First-principles data

Formula  Space group  measured  Method  Result
beta-LiAsSe2  -  -  DFT-r2SCAN  volumetric mass density 4.36 g/cm3; E_hull (compound itself excluded from the hull) -17 meV/atom; atomization energy per atom 3.02 eV/atom
FeTlF6  R-3, #148  -  r²SCAN+U  volumetric mass density 5.59 g/cm3; E_hull (compound itself excluded from the hull) 25 meV/atom
WScO3  R3c, #161  -  r²SCAN+U  volumetric mass density 7.71 g/cm3; E_hull (compound itself excluded from the hull) 171 meV/atom
PbO3H3  R3, #146  -  DFT-r2SCAN  volumetric mass density 5.56 g/cm3; E_hull (compound itself excluded from the hull) 39 meV/atom; atomization energy per atom 3.65 eV/atom
GaCrW4B2  I4/mcm, #140  -  DFT-r2SCAN  volumetric mass density 14.78 g/cm3; E_hull (compound itself excluded from the hull) 55 meV/atom; atomization energy per atom 6.51 eV/atom; density of states at the Fermi level 0.47 per eV per atom
NaScSe2  R-3m  -  DFT-r2SCAN  volumetric mass density 4.08 g/cm3; E_hull (compound itself excluded from the hull) -137 meV/atom; atomization energy per atom 4.38 eV/atom
NbMnF6  Fm-3m, #225  -  r²SCAN+U  volumetric mass density 3.17 g/cm3; E_hull (compound itself excluded from the hull) 7 meV/atom
CoI3O9  R3, #146  -  r²SCAN+rVV10  volumetric mass density 4.28 g/cm3; E_hull (compound itself excluded from the hull) 80 meV/atom; atomization energy per atom 3.13 eV/atom
CdPbF6  R-3, #148  -  DFT-r2SCAN  volumetric mass density 5.77 g/cm3; E_hull (compound itself excluded from the hull) -21 meV/atom; atomization energy per atom 3.39 eV/atom
zircon-type ScPO4  I41/amd  density = 3.7 g/cm³ (tetragonal)  DFT-r2SCAN  volumetric mass density 3.69 g/cm3; E_hull (compound itself excluded from the hull) -154 meV/atom; atomization energy per atom 6.29 eV/atom
BaMg(CO3)2  R-3  BaMg(CO3)2 (norsethite): density = 3.838 g/cm³ (298 K, X-ray cell volume)  DFT-r2SCAN  volumetric mass density 3.84 g/cm3; atomization energy per atom 5.93 eV/atom
barium yttrium tantalate  Fm-3m, #225  -  DFT-PBE  volumetric mass density 6.90 g/cm3; E_hull (compound itself excluded from the hull) -51 meV/atom; atomization energy per atom 6.66 eV/atom